DFT results

Within vdW-DF2, BaPb3SeS3 [I4/mmm, no. 139] (remark: doubtful: it includes the strain energy of another functional's geometry) is found to have an energy of mixing from BaPb3S4 and BaPb3Se4 in the P4/mmm structure of 2.321 meV/atom.